DFT results

When ordered ZnSn<sub>0.5</sub>Si<sub>0.5</sub>N<sub>2</sub> (I-4) ((001) biaxial strain, ε = -1%) is calculated with r2SCAN, the strain normal to the (001) plane is 1.128 %.
When InBi (P4/nmm) ((001) biaxial strain, ε = +1.6%) is calculated with PBEsol, the strain normal to the (001) plane is -2.353 %.